DFT results

## F4 La2 S2 Sr1 in I4/mmm
r²SCAN results
cell volume per atom: 18.1 Å3/atom